DFT results

* amorphous InGaZnO4 with a low mass density of 5.24 g cm⁻³, O atom (bonded to 2 In and 2 Zn; 3.36 Å from the defect) at an O vacancy holding one H (charge +1; as H on metal; the missing O was bonded to 1 In, 1 Ga and 1 Zn; nearest metals Ga at 1.6 Å, Zn at 2.1 Å, In at 2.5 Å, Zn at 3.0 Å and In at 3.6 Å): LAK on r2SCAN geometries (remark: such values missed their lab check; a learned potential made the glass) NQCC C_Q for ¹⁷O -3.00 MHz
* freestanding HfO2 membrane with (011) faces and 8 cation layers, derived from the monoclinic P21/c polymorph, HCl uptake: 1 per 37 Å² per face: r2SCAN+rVV10 (remark: not checked against measurements) average bond length in cation layer 1 from the surface (averaged over both surfaces) 2.128 angstrom, average bond length in cation layer 2 from the surface (averaged over both surfaces) 2.124 angstrom, average bond length in cation layer 3 from the surface (averaged over both surfaces) 2.122 angstrom, average bond length in cation layer 4 from the surface (averaged over both surfaces) 2.123 angstrom
* amorphous SiO2 film surface with an areal OH density of 4.1/nm², reaction Ru(chd)(CO)3 → Ru(chd)(CO)2* + CO (Ru(chd)(CO)3 = tricarbonyl(1,3-cyclohexadiene)ruthenium) at a full inhibitor layer of acetic acid (bound by AcOH + OH* → C2H3O2* + H2O; 3.4 per nm²), slab cell with a surface area of 1.45 nm²: ωB97M-V//r2SCAN+rVV10 (remark: not checked against measurements; one patch of a glass that a learned potential made; the slab has a lower form) transition-state energy referenced to the reactants at infinite separation 0.68 eV, activation barrier from the adsorbed state 1.48 eV, change in transition-state energy due to the inhibitor (inhibited − uninhibited, most favorable site on each) 0.08 eV, adsorbed-product state energy with respect to the isolated reactants 0.35 eV, reaction energy between isolated reactants and isolated products 0.65 eV
* β-Si3N4(0001) (6.0 NH2/nm², 6.0 NH/nm²), Cl atom (bonded to B; accepting an H bond from N; one of 3 alike) of intact adsorbed BCl3, adsorbate coverage of 0.67 per nm²: r2SCAN ΔSCF on r2SCAN+rVV10 geometries (remark: not checked against measurements) chemical shift ΔEb of the chlorine 2p3/2 binding energy relative to chlorine bonded to boron in BCl3 vapour -3.76 eV, initial-state component of the Cl 2p3/2 binding energy shift with respect to Cl bound to B in gaseous BCl3 -2.54 eV, Cl 2p3/2 BE shift due to final-state effects, referenced to Cl bound to B in BCl3 vapor -1.22 eV
* gas-phase reaction POCl3 + H2O → POCl2(OH) + HCl: transition-state theory on PBE0-D3(BJ) (remark: not checked against measurements; the barrier from the reactants' complex may be much higher) log10 k_eff (s⁻¹) per molecule at 100 Pa co-reactant pressure and 200 °C -13.7, log10 k_eff (s⁻¹) per molecule at 100 Pa co-reactant pressure and 300 °C -10.9, log10 k_eff (s⁻¹) per molecule at 100 Pa co-reactant pressure and 400 °C -8.9
* 2H-AlN, K on the Al site, lowest-energy structure taken separately for each charge: r2SCAN (remark: the spin is unsure; not checked against measurements) E(−1/0) - E_VBM 1.19 eV, ∂(ε(0/-1) − E_VBM)/∂P 2 meV/GPa, ∂(E_CBM − ε(0/-1))/∂P 40 meV/GPa
* the aqueous cleavage of the Si-C bond of SiF3-CH3 (a cluster model of a low-k organosilicate) by OH⁻ with N(CH3)4⁺, 3 further explicit waters, etchant at 1 mol/L, its parts already together, associative path: PBE0-D3(BJ)/SMD//B3LYP-D4 (remark: this method missed its lab check) reactant-complex free energy at 25 °C, referenced to the free reactants 35.0 kJ/mol, Gibbs free energy of the first transition state (Si-O bond formation and H transfer) relative to the separated reactants at 25 °C 41.9 kJ/mol, G(adduct intermediate) − G(separated reactants) at 25 °C -44.9 kJ/mol, Gibbs energy of the second transition state relative to the separated reactants (Si-O forms, Si-C breaks and H transfer, 25 °C) 97.7 kJ/mol, free energy of the product complex with respect to the isolated reactants at 25 °C -139.3 kJ/mol
* Hdmpd adsorbed on Ru(10-11), Hdmpd: 2,4-dimethyl-1,3-pentadiene: r2SCAN+rVV10//rev-vdW-DF2 (remark: the same calculation in rev-vdW-DF2 missed its lab check) chemisorption or physisorption energy (negative if bound) -3.20 eV, energy of formation from CH4(g) and H2(g) 4.01 eV
* LiF(100), reaction Li(acac)* → Li vacancy + Li(acac)(g) at a top Li atom (originally bonded to 5 F), 1.18 nm² cell: ωB97M-V//r2SCAN+rVV10 (remark: not checked against measurements) desorption energy of the volatile etch product 2.38 eV
* (110) face of bare molybdenum, ordered monolayer of the phosphonic acid C4H11O3P (R-PO(OH)2 → RPO3H* + ½ H2, R = butyl), 1-molecule cell, 3.58 molecules/nm²: BEEF-vdW on rev-vdW-DF2 geometries (remark: not checked against measurements) grafting energy per molecule from the vapour onto the ungrafted surface (favourable when negative) -2.52 eV, work function of the surface without the monolayer 4.79 eV
* H-terminated Si(111) (one H per surface Si) after addition of 3.5 HCl per nm², recoil ejection of SiCl3 from the surface, single trajectory, recoil energy 3.779 eV, whole SiCl3 group kicked along the outward surface normal, 1 Si–Si bond to the surface, group's Si atom 1.10 Å below the topmost atom, 1.15 nm² cell, 0 K: r2SCAN molecular dynamics max. displacement in the slab as the SiCl3 group gets clear 0.46 angstrom
* the reaction Al(CH3CH(CH2)CH3)(EtCp)* → Al(CH3CH(CH2)CH3)* + (EtCp)* on Al-terminated RuAl(100): harmonic transition-state theory on RPBE//rev-vdW-DF2 log10 of the forward rate constant in s⁻¹ at 200 °C 5.8, log10 of the forward rate constant in s⁻¹ at 300 °C 7.1, log10 of the forward rate constant in s⁻¹ at 400 °C 8.1, log10 of the reverse rate coefficient in s⁻¹ per surface site at 300 °C, for unit coverages of the reacting species 5.6
* clean (110) surface of tungsten, surface W atom (bonded to 10 W, and to F of the adsorbate; level with the adsorbate-free surface's top heavy atom; one of 4 alike) beside the adsorbed product of the step WF6 → WF5* + F*, adsorbate coverage of 0.88 per nm²: r2SCAN on r2SCAN+rVV10 geometries (remark: the product may have lower forms) Bader charge on W in the ground state 0.25 e, Q_Bader of W (final state, incl. core-hole charge) -0.28 e, range of initial-state W 4f7/2 core-level shifts among like atoms (max − min) 0.08 eV